| Formula | System | Functional | Si-N distance to the leaving ligand in the reactant [Å] | Total Wiberg-Mayer bond order to the leaving ligand | Relaxed force constant of the bond that breaks [N/m] | Bader charge on the leaving ligand in the reactant [e] | Electronic dissociation energy to unrelaxed fragments [kJ/mol] |
|---|---|---|---|---|---|---|---|
| gas-phase reaction SiCl2(py) → SiCl2 + pyridine | py: pyridine | PBE0-D3(BJ) | 2.015 | 0.53 | 107 | 0.04 | 125 |